{"compound": "Zr2SnN", "space_group": "R-3m, No. 166", "method": "HSE06 hybrid DFT", "N(E) within ~0.2 eV of EF [states/eV per atom]": 0.389, "mean magnitude of the group velocity on the Fermi surface [10⁵ m/s]": 7.001, "modulus of rigidity (Hill average) [GPa]": 57.50, "E_Hill [GPa]": 152.8, "elastic stiffness coefficient c11 [GPa]": 247.7, "elastic stiffness coefficient c12 [GPa]": 102.2}
{"compound": "VGe2", "space_group": "I4/mmm", "method": "rSCAN", "N(E) within ~0.2 eV of EF [states/eV per atom]": 0.411, "mean magnitude of the group velocity on the Fermi surface [10⁵ m/s]": 5.146}
{"compound": "CaLi2InS4", "space_group": "I-42m, No. 121", "system": "lattice parameters set to CaAg2InS4 values", "method": "DFT (PBEsol)", "N(E) within ~0.2 eV of EF [states/eV per atom]": 0.880}
{"compound": "InAl3N2As2", "space_group": "P3m1", "method": "HSE12s", "N(E) within ~0.2 eV of EF [states/eV per atom]": 0.037, "modulus of rigidity (Hill average) [GPa]": 46.23, "E_Hill [GPa]": 121.3, "elastic stiffness coefficient c11 [GPa]": 160.9, "elastic stiffness coefficient c12 [GPa]": 82.70, "elastic stiffness coefficient c13 [GPa]": 66.40}
{"compound": "SrPdSn3", "space_group": "I4mm, No. 107", "method": "r2SCAN meta-GGA", "N(E) within ~0.2 eV of EF [states/eV per atom]": 0.324, "direction-averaged Drude plasma frequency [eV]": 4.550, "free-carrier plasma energy in the ab plane [eV]": 4.874, "intraband plasma frequency ωp (E ∥ c) [eV]": 3.819, "direction-averaged resistivity scaling figure of merit (ρ0λ) [10⁻¹⁶ Ω m²]": 19.95, "in-plane ρ0 × λ (⊥ c) [10⁻¹⁶ Ω m²]": 17.91}
{"compound": "MnRuRhGe", "space_group": "F-43m", "method": "DFT (PBEsol)", "N(E) within ~0.2 eV of EF [states/eV per atom]": 0.604, "mean magnitude of the group velocity on the Fermi surface [10⁵ m/s]": 2.261, "spin polarisation near the Fermi level [%]": 95.21, "modulus of rigidity (Hill average) [GPa]": 99.15, "E_Hill [GPa]": 261.1, "elastic stiffness coefficient c11 [GPa]": 331.5}
{"compound": "PtPd2Si2", "space_group": "P4/mbm, No. 127", "method": "r2SCAN+rVV10", "N(E) within ~0.2 eV of EF [states/eV per atom]": 0.165}
{"compound": "In3NSb2", "space_group": "P3m1, No. 156", "method": "DFT (PBEsol)", "N(E) within ~0.2 eV of EF [states/eV per atom]": 0.276}